* [Cr(NH<sub>2</sub>OH)<sub>2</sub>(H<sub>2</sub>O)<sub>4</sub>]3+ in water, octahedral, quartet, ligand bound by 2 O on N, protonated at amine N ×2; ligand, in any protonation state: hydroxylamine: B3LYP-D4/C-PCM with 12 explicit outer waters mean bond length from Cr to the ligand's O on N 1.956 Å, average Cr–O<sub>w</sub> bond distance 2.017 angstrom, n<sub>HB</sub> donated to outer-shell waters 10, number of HOH···solute hydrogen bonds from the outer waters 2